{"formula": "Si(111):F with one F per top Si", "case": "etch step (*Si)2SiF2 + HF(g) → (*Si)SiF3 + *SiH (HF breaking the Si-Si back bond; once the site has reacted with 1 F2), 1.15 nm² cell", "xc": "HSE06-D3(BJ)//r²SCAN+rVV10 with a CCSD(T) cluster correction", "remark": "not checked against measurements; an adsorbed atom starts beneath the surface", "E_ads before reaction (negative = bound) [eV]": -0.13}
{"formula": "trimethylsilyl-passivated SiO2 (101) surface (α-cristobalite model) with 2.4 ≡Si-O-SiMe3 and 2.4 OH per nm²", "case": "etch step (*O)Si(CH3)3 + COF2(g) → (*O)SiF(CH3)2 + CH3(COF)(g) (COF2 replacing CH3), 1.63 nm² cell", "xc": "HSE06-D3(BJ)//r²SCAN+rVV10", "remark": "not checked against measurements", "E_ads before reaction (negative = bound) [eV]": -0.26, "overall reaction energy, separated reactants to separated products [eV]": -1.84, "most favorable ΔEr among the sites examined, with reactants and products both at infinite separation [eV]": -2.14, "ΔE_rxn (separated reactants → adsorbed products, before desorption) [eV]": -2.44}